{"formula": "YZrGe", "sg": "I4/mmm", "xc": "r²SCAN+rVV10", "net moment [μB per atom]": 0.22}
{"formula": "Na2SnO3", "sg": "C2/m", "xc": "r²SCAN+rVV10", "net moment [μB per atom]": 0.00}
{"formula": "Pd3TlH", "sg": "Pm-3m", "xc": "r²SCAN+rVV10", "net moment [μB per atom]": 0.00}
{"formula": "Pb3BiTe5", "sg": "P3m1", "xc": "DFT-r2SCAN", "net moment [μB per atom]": 0.00}
{"formula": "TbCoGe2", "sg": "Cmcm", "xc": "DFT-r2SCAN", "remark": "4f moments left out", "net moment [μB per atom]": 0.00}
{"formula": "CoBe3Al2", "sg": "P4332", "xc": "DFT-r2SCAN", "net moment [μB per atom]": 0.00}
{"formula": "CsAu(IO3)4", "sg": "P-1", "xc": "DFT-r2SCAN", "net moment [μB per atom]": 0.00}
{"formula": "ScAg4", "sg": "I4/m", "xc": "r²SCAN+rVV10", "net moment [μB per atom]": 0.00}